First-principles data

At the r2SCAN+rVV10 level, I4/mmm In(101) on R-3m Sr3V2O8(0001) (remark: this method failed a lab check: work of separation) shows a work of separation (WoS) of 0.487 J m-2.
According to r2SCAN+rVV10, Au(100) on a CaIn₂P₂(0001) substrate, fit 2 (remark: this method failed a lab check: work of separation) has a work of separation (WoS) of 2.35 J m-2.
At the r2SCAN+rVV10 level, I4/mmm Bi2O2Se(103) on P-3m1 Ge2Sb2Te5(0001) shows a work of separation (WoS) of 0.381 J m-2, a minimum atom–atom distance between film and substrate of 3.16 Å and an interface dipole potential step ΔV of 0.0688 eV.
At the r2SCAN+rVV10 level, ZrSi₂(021) on a PtSi(101) substrate shows a work of separation (WoS) of 2.89 J m-2, a minimum atom–atom distance between film and substrate of 2.40 Å and a contact potential difference Φ(ZrSi₂) − Φ(PtSi) of -0.253 eV.
According to r2SCAN+rVV10, Pm-3m LaSn3(110) on Im-3m Nb(110) has a work of separation (WoS) of 2.84 J m-2, a minimum atom–atom distance between film and substrate of 2.83 Å and a contact potential difference Φ(LaSn₃) − Φ(Nb) of -0.448 eV.
At the r2SCAN+rVV10 level, Fe₃O₄(100) on a Pd(100) substrate, fit 2 shows a work of separation (WoS) of 2.28 J m-2, a minimum atom–atom distance between film and substrate of 2.35 Å and a contact potential difference Φ(Fe₃O₄) − Φ(Pd) of -1.20 eV.
At the r2SCAN+rVV10 level, HgCdTe₂(100) [zincblende (110)] on a cubic GaN(110) substrate, fit 2 shows a work of separation (WoS) of 0.844 J m-2, a minimum atom–atom distance between film and substrate of 2.27 Å and an interface dipole potential step ΔV of -0.370 eV.
At the r2SCAN+rVV10 level, Fm-3m Ag(111) on P21/m Pt6Si5(001) shows a work of separation (WoS) of 2.46 J m-2, a minimum atom–atom distance between film and substrate of 2.61 Å and a contact potential difference Φ(Ag) − Φ(Pt₆Si₅) of -0.595 eV.